Simulation summary

Ru4Ti5W [P4/mmm, tetragonal], neutral Ti antisite on the W site, 40 atoms per supercell / DFT-r2SCAN / average outward movement of the atoms coordinating the defect site: 0.013 Å / maximum host-atom displacement Δr_max: 0.028 Å
Nb2Mo3Si10 [Fmmm], neutral Mo-on-Nb antisite, 45-atom cell / DFT-r2SCAN / average outward movement of the atoms coordinating the defect site: -0.024 Å / maximum host-atom displacement Δr_max: 0.034 Å
Ag6AlMg [P-6m2, hexagonal], neutral Ag vacancy (site 2 of 2), 24 atoms per supercell / DFT-r2SCAN / average outward movement of the atoms coordinating the defect site: -0.042 Å / maximum host-atom displacement Δr_max: 0.088 Å
SSe7Sn3Zr [P1, triclinic], neutral S antisite on the Se site (site 1 of 7), 24 atoms per supercell / r2SCAN+D3(BJ) / average outward movement of the atoms coordinating the defect site: -0.012 Å / maximum host-atom displacement Δr_max: 0.155 Å
Ba3YNb2O9 [P-3m1], neutral Ba vacancy (site 1 of 2), 30-atom cell / DFT-PBEsol / average outward movement of the atoms coordinating the defect site: 0.054 Å / maximum host-atom displacement Δr_max: 0.169 Å
B2GaP2Sb [P3m1, trigonal], neutral Ga vacancy, 24 atoms per supercell / DFT-r2SCAN / average outward movement of the atoms coordinating the defect site: -0.158 Å / maximum host-atom displacement Δr_max: 0.224 Å
FH4MnO5P [P-1, triclinic], neutral O vacancy (site 2 of 5), 24 atoms per supercell / r2SCAN+rVV10 / average outward movement of the atoms coordinating the defect site: -0.263 Å / maximum host-atom displacement Δr_max: 0.330 Å
CoFe12Ge3 [Pm-3m, cubic], neutral Ge antisite on the Fe site (site 1 of 3), 32 atoms per supercell / DFT-PBEsol / average outward movement of the atoms coordinating the defect site: 0.022 Å / maximum host-atom displacement Δr_max: 0.022 Å
CaCu4In8 [C2/m], neutral In vacancy (site 4 of 4), 26-atom cell / DFT-r2SCAN / average outward movement of the atoms coordinating the defect site: -0.127 Å / maximum host-atom displacement Δr_max: 0.547 Å
Ag2Ni3Pd3Sn4 [P2/m, monoclinic], neutral Ni vacancy (11-fold site), 24 atoms per supercell / DFT-r2SCAN / average outward movement of the atoms coordinating the defect site: 0.011 Å / maximum host-atom displacement Δr_max: 0.303 Å
Ga4In4Se7Te [Pm, monoclinic], neutral Ga antisite on the In site (site 1 of 4), 32 atoms per supercell / r2SCAN+D3(BJ) / average outward movement of the atoms coordinating the defect site: -0.139 Å / maximum host-atom displacement Δr_max: 0.163 Å
Mg8Pt2Bi3 [Cmmm], neutral Mg-on-Pt antisite, 26-atom cell / DFT-r2SCAN / average outward movement of the atoms coordinating the defect site: 0.269 Å / maximum host-atom displacement Δr_max: 0.540 Å
NbPt12Ti3 [P4/mmm, tetragonal], neutral Pt antisite on the Ti site (site 1 of 2), 32 atoms per supercell / DFT-r2SCAN / average outward movement of the atoms coordinating the defect site: 0.035 Å / maximum host-atom displacement Δr_max: 0.099 Å
CGa4N3Zr8 [P-3m1, trigonal], neutral Zr vacancy (site 4 of 4), 48 atoms per supercell / DFT-r2SCAN / average outward movement of the atoms coordinating the defect site: 0.142 Å / maximum host-atom displacement Δr_max: 0.520 Å
Al7GaN8 [Fmm2, orthorhombic], neutral Al vacancy (site 3 of 4), 48 atoms per supercell / DFT-r2SCAN / average outward movement of the atoms coordinating the defect site: 0.099 Å / maximum host-atom displacement Δr_max: 0.323 Å
RuPtNi2Al4 [P4/mmm], neutral Ni vacancy (site 1 of 2), 32-atom cell / DFT-r2SCAN / average outward movement of the atoms coordinating the defect site: -0.027 Å / maximum host-atom displacement Δr_max: 0.027 Å